Simulation summary

- Zr3Si(310) surface in P4_2/n: r²SCAN surface energy 2.0 J m⁻²
- Ti2SnO6 in P-31m: HSE net magnetic moment μ 0.0 μ_B/atom
- Cs6NaPb5Br18(-212) surface in P-1: r²SCAN+rVV10 electron work function 6.5 eV
- NaCo2ThN2 in P-4m2: r²SCAN net magnetic moment μ 0.0 μ_B/atom
- LiV3O4 in Cmmm: r²SCAN formation enthalpy -2.4 eV/atom
- YCu2Al3(10-10) surface in P6/mmm: r²SCAN surface energy 1.3 J m⁻²
- Nd4Si2O7S3 in I4_1/amd: r²SCAN formation enthalpy -3.2 eV/atom
- CeB2 in P6/mmm: r²SCAN net magnetic moment μ 0.0 μ_B/atom
- Ti2VO5 in Cmcm, (023) surface: r²SCAN surface energy 0.9 J m⁻²
- HgZr4N3(0001) surface in R3m: r²SCAN surface energy 1.7 J m⁻²
- A15 V3Sb(210) surface in Pm-3n: GGA-PBEsol surface energy 2.4 J m⁻²
- CaMgPO3N in Pnma: HSE theoretical bandgap energy 5.7 eV
- Ti4MoB2HSe in I4/mcm: GGA-PBEsol net magnetic moment μ 0.0 μ_B/atom
- LaPdPt2 in R-3m: GGA-PBEsol formation enthalpy -0.9 eV/atom
- ScAl2Te4(0001) surface in R-3m: r²SCAN+rVV10 surface energy 0.1 J m⁻²
- ZrNi4Sn(331) surface in F-43m: r²SCAN surface energy 1.8 J m⁻²
- GdBi7MnGe7Te20 in Cm: HSE theoretical bandgap energy 1.1 eV
- Sr3Ge2Te6 in R-3c, (10-14) surface: r²SCAN surface energy 0.3 J m⁻²
- LaAlSi in I41md: r²SCAN+rVV10 net magnetic moment μ 0.0 μ_B/atom
- LiNdSi in P4/nmm: vdW-DF-cx density 4.73 g/cm³, decomposition energy (negative if stable) 27 meV/atom, N(EF) 0.34 per eV per atom
- Tl9GaTi3O12 in Pm: r²SCAN theoretical minimum direct band gap 2.32 eV
- Rh2SnTe in P2_1/m: r²SCAN+rVV10 formation enthalpy -0.5 eV/atom
- Ni4In2RhRuO12 in R3: r²SCAN density 6.80 g/cm³, decomposition energy (negative if stable) 83 meV/atom
- MoGa2 in Cmcm, (010) surface: r²SCAN H adsorption energy (r2SCAN) -0.23 eV
- Hf3Nb4N8(10-10) surface in P6_3/mmc: r²SCAN surface energy 2.5 J m⁻²
- Cs12Ag5BiCuTa5Te24(021) surface in F222: r²SCAN+rVV10 surface energy 0.2 J m⁻²
- Zr3Pt2N2 in P6_3/mmc: r²SCAN cell volume per atom 15 A^3/atom
- CsMg6Hf11Cd3ZnB30 in P31m: r²SCAN density 7.19 g/cm³, decomposition energy (negative if stable) 58 meV/atom, cohesive energy Ec 5.90 eV/atom, N(EF) 0.14 per eV per atom
- Li2MgB4C4 in C2/c: r²SCAN+rVV10 formation enthalpy -0.3 eV/atom
- ScZrSi3Cl(010) surface in Cmcm: r²SCAN surface energy 0.1 J m⁻²
- Mg2PtAl in P6_3/mmc: r²SCAN formation enthalpy -0.8 eV/atom
- Li7BiS2 in I4_1/amd: r²SCAN+rVV10 density 2.99 g/cm³, cohesive energy Ec 3.07 eV/atom